Formula & Space group & Method & Remark & E$_{form}$ [eV/atom] \\
\hline
CaAl2La & Fm-3m & OFR2 & - & -0.31 \\
W3Ge2Si4 & C222 & rev-vdW-DF2 & doubtful: it includes the strain energy of another functional's geometry & -0.01 \\
MgZrF$_{6}$ & Fm$\bar{3}$m, cubic & DFT (r2SCAN) & - & -4.00 \\
Sc$_{3}$In$_{3}$Sn$_{2}$GeAl$_{3}$ & P$\bar{1}$, triclinic & DFT (r2SCAN) & - & -0.32 \\